Zr3PtNiAgAl3 (space group No. 189) by HISS (remark: doubtful: it includes the strain energy of another functional's geometry) => energy relative to the P-6 order -7.100 meV/atom
Lu6Se5 (space group C2/m), +0.8% biaxial strain in the (001) plane by r2SCAN => longest distance from Lu to its first shell of neighbours 2.924 Å, strain normal to the (001) plane -0.814 %
Ag5Cu3 (space group P2/m) by r²SCAN+rVV10 => density of states within about 0.2 eV of the Fermi level 0.296 states/eV per atom
LuFe2CoC (space group No. 123) by r2SCAN (remark: doubtful: two programs disagree under PBEsol) => net moment 1.16 μB/atom
C20H14N2S6 (space group No. 14), at 3 GPa by rVV10 (remark: doubtful: the cell isn't fully relaxed; without LO-TO splitting) => top optical phonon 3130 cm-1
MnFe3S4 (space group No. 111) by HSE06 (remark: doubtful) => calculated band gap 2.16 eV
In4Pd6SnPb (space group No. 12) by PET-OMat-S (machine-learned potential) => energy of formation -0.42 eV/atom
SbP (space group C2/m), at 0.5 GPa by PET-OMAD-S (machine-learned potential) => volume 25.7 Å³/atom
LuSbO4 (space group No. 88) by r²SCAN+D3(BJ) (remark: doubtful) => hole mass (harmonic mean over directions) 2.739 m_e
Cd4Hg2S5Se (space group No. 156) by PET-OMat-S (machine-learned potential) => volume 27.1 Å³/atom
Mn2Co4AlGe (space group No. 123), +3% uniaxial strain along [001] by WC => density of states within about 0.2 eV of the Fermi level 0.428 states/eV per atom, spin polarisation near the Fermi level 91.75 %, largest spin moment on one atom 2.780 μB
Cu5NiAl6 (space group No. 65) by LDA => density of states within about 0.4 eV of the Fermi level 0.234 states/eV per atom